First-principles data

Within PBEsol, NbWRuCu₅ [Pmm2, no. 25] (remark: doubtful: the average over energy may be far from the value at the Fermi level itself, and can even change the other way) is found to have a DOS within ~0.2 eV of E_F of 1.027 states/eV per atom. Within WC, PtPd₂NiGe₄ [Pm, no. 6] (uniaxially strained by +4.5% along [001], zero transverse strain) is found to have a DOS within ~0.2 eV of E_F of 0.350 states/eV per atom, an energy difference ΔE with respect to the unstrained lattice of 17.60 meV atom⁻¹ and a σ_uniaxial (tensile > 0) of 7.289 GPa. Ta3Ag2 [I4/mmm] was studied in rev-vdW-DF2, where its DOS within ~0.2 eV of E_F equals 0.612 states/eV per atom. UReB₃ [P6₃/mmc, no. 194] (uniaxially strained by +2.4% along [112̄0], zero transverse strain) was studied in r2SCAN+SOC, where its DOS within ~0.2 eV of E_F equals 0.861 states/eV per atom, its energy difference ΔE with respect to the unstrained lattice equals 11.28 meV atom⁻¹ and its σ_uniaxial (tensile > 0) equals 12.65 GPa.